Computed values

With RPBE//rev-vdW-DF2, we obtain for the Al-terminated γ-TiAl(110) surface with adsorbed Al(N(CH3)2)(CH3)2 (remark: the same calculation in rev-vdW-DF2 missed its lab check; some starts fell apart, so it may be short-lived) an adsorbate binding energy (negative = attractive) of -0.59 eV and a ΔE_form (ref. Al(s), CH4(g), NH3(g), H2(g)) of 2.80 eV.
With rev-vdW-DF2, we obtain for splitting of chemisorbed CH3C(CH)CH3 into adsorbed CH3C(C)CH3 and a hydrogen adatom on Si-terminated TaSi2(10-12) a C–H distance in the transition state, breaking bond of 1.62 angstrom, a rigid-slab imaginary frequency at the first-order saddle point, given as a positive number of 1062 1/cm, a net adsorbate charge at the transition state from Bader analysis of -1.33 e and a ZPE correction to the forward barrier of -0.17 eV.
With r2SCAN molecular dynamics, we obtain for one impact of a neutral 25 eV Ar atom on initially bare Si(100), with buckled dimers (p(2×2)), after adding 10.2 Cl per nm² (incident along the normal, aimed at a point 0.1 Å from the highest Si atom, on a line that passes 1.85 Å from Cl 1.0 Å above the top and 0.10 Å from Si at the top, slab at 0 K, depths below the host's highest atom, negative above it) (remark: one trajectory, not a mean) a kinetic energy carried by the projectile 53 fs into the trajectory of 1.08 eV, a kinetic energy carried by the projectile 77.9 fs into the trajectory of 1.44 eV, a kinetic energy carried by the projectile 101.9 fs into the trajectory of 1.45 eV and a kinetic energy carried by the projectile 125.9 fs into the trajectory of 1.43 eV.
Calculations on the polar Pca2₁ phase of ZrO2 with 12.5 cat.% Gd and F on 6.25% of anion sites (0 GPa, Zr28Gd4O60F4 quasirandom supercell, single configuration, single domain, 1-axis on the long axis, 3-axis on the polarization vector as defined from cubic fluorite) with r2SCAN+rVV10 yield a frozen-ion piezoelectric stress coefficient e33 of 0.57 C/m², an ion-relaxation contribution to e33 of -1.99 C/m² and a clamped-ion elastic constant C33 of 400 GPa.
Calculations on the elementary step CH2CH* + * → CH2C* + H* on Cu(111) with rev-vdW-DF2 yield a C–H distance in the transition state, breaking bond of 1.75 angstrom, a rigid-slab imaginary frequency at the first-order saddle point, given as a positive number of 817 1/cm, a net adsorbate charge at the transition state from Bader analysis of -0.52 e and a ZPE correction to the forward barrier of -0.15 eV.
With r2SCAN-D4//ωB97X-D3(BJ), we obtain for the gas-phase dissociative ionization e⁻ + MoMeCl → MoCl + CH3⁺ + 2 e⁻ (remark: not checked against measurements) a 0 K thermochemical limit for the reaction of 12.38 eV.
Calculations on monoclinic Hf0.5Zr0.5O2, space group P21/c, with Ga on 6.25% and Ta on 6.25% of cation sites (unstressed, disorder represented by a single Hf14Zr14Ga2Ta2O64 quasirandom cell) with r2SCAN+rVV10 yield a mean static dielectric constant at fixed strain of 19.2, a lowest principal static κ at fixed strain of 15.8, an intermediate principal clamped static permittivity ε^S of 20.1 and a largest principal low-frequency dielectric constant, clamped (fixed strain) of 21.6.
With LAK on r2SCAN geometries, we obtain for a Ga atom (bonded to 4 O; 3.50 Å from the defect) at an O vacancy holding one H (charge +1; as H on metal; the missing O was bonded to 3 Ga; nearest metals Ga at 1.7 Å, Ga at 2.5 Å, Ga at 2.6 Å, Ga at 3.6 Å and Ga at 3.6 Å) in amorphous Ga2O3 (remark: such values missed their lab check; a learned potential made the glass; includes a lasting rearrangement of the glass) a NQCC C_Q for Ga-71 of -36.6 MHz.
Calculations on the gas-phase reaction Sc(Me-amd)Cp2 → Sc(CH3)Cp2 + CH3NCNCH3 (Me-amd: N,N'-dimethylacetamidinate) with optB88-vdW//PBE0-D3(BJ) (remark: not checked against measurements) yield a heat of reaction, ΔH, at 298 K of 285.0 kJ/mol.
Calculations on a Cl atom (in Cl3H2HfO2Y; bonded to Hf; accepting an H bond from O; one of 3 alike) of the adsorbed product of the step Y-O-H* + HfCl4 → Y-O-HfCl3* + HCl (earlier: YCp3 binds at O-H and loses Cp as CpH, then H2O replaces the grafted group's Cp with OH, releasing CpH (twice)) on hydroxylated α-cristobalite SiO2(101) (single silanols, 4.9 OH/nm²) (surface concentration Γ = 0.61 nm⁻²) with PBEsol ΔSCF on r2SCAN+rVV10 geometries (remark: not checked against measurements; one OH had gained or lost an atom beforehand, which the equation doesn't show; the product may have lower forms) yield a Cl 2p3/2 BE shift (reference: Cl attached to Hf in HfCl4 vapor) of -0.77 eV.
With rev-vdW-DF2, we obtain for atomic F adsorbed on Ni/Si-terminated NiSi(010) (axes b < a < c) a minimum adsorbate–surface F–Si distance of 1.63 angstrom.
Calculations on Mo(C6H6)(NH2)* → Mo(C6H6)* + NH2* on the Mo/N-terminated β-Mo2N(001) surface with r2SCAN+rVV10//rev-vdW-DF2 (remark: the same calculation in rev-vdW-DF2 missed its lab check) yield an energy barrier for the surface reaction from the adsorbed initial state of 0.68 eV.
Calculations on an H atom (neighbours Ga at 1.68 Å (which has 4 O), Ga at 1.97 Å (5 O); nearest O at 2.40 and 2.46 Å) at interstitial H (charge -1; as H on metal; nearest metals Ga at 1.7 Å, Ga at 2.0 Å, Ga at 2.5 Å, Zn at 2.9 Å and Ga at 3.1 Å) in amorphous gallium zinc oxide with an atomic Ga:Zn ratio of 5:1 with LAK on r2SCAN geometries (remark: such values missed their lab check, which had only other elements; a learned potential made the glass; usually not the lowest form at this charge) yield a ²H C_Q of 0.049 MHz and an EFG asymmetry parameter η of 0.58.
With PBE0-D3(BJ)/SMD//B3LYP-D4, we obtain for the wet-etch step in which HCl in water breaks the In-N bond of the InN cluster model InCl2(H2O)-NH2 (1 M pre-complexed etchant, +3 explicit H2O, new metal-ligand bond forms first) (remark: this method missed its lab check; the change with temperature is unreliable; the metal has fewer neighbors than in many solids, so may react far more easily than its film; the metal may hold too few waters; ωB97M-V's barriers on metals are below measured ones) a log10 of the per-bond transition state theory rate in s⁻¹ at 80 °C with 1 M preformed etchant complex of 5.8.
With r2SCAN, we obtain for a Bi substitutional on Pb in ordered PbZr0.5Ti0.5O3 (No. 160) (3a site, CN = 9 (O), d_avg = 2.77 Å) (remark: this charge state isn't settled) a Bader charge of the Bi atom in charge state +3 of 1.98 e, a Bader charge of the Bi atom in charge state +1 of 1.94 e and a Bader charge of the Bi atom in charge state -1 of 0.95 e.
With transition-state theory on rev-vdW-DF2//r2SCAN+rVV10, we obtain for the reaction phenol → OPh* + H* (by O-H scission) on bare (110) face of molybdenum (10 Pa gas pressure, 1.12 nm² cell) (remark: this method missed its lab check on sticking probabilities) a log10(net TOF / s⁻¹) at 150 °C, without competing reactions of 4.4, a log10(net TOF / s⁻¹) at 250 °C, without competing reactions of 4.4, a log10(net TOF / s⁻¹) at 350 °C, without competing reactions of 4.3 and a log10(net TOF / s⁻¹) at 450 °C, without competing reactions of 4.3.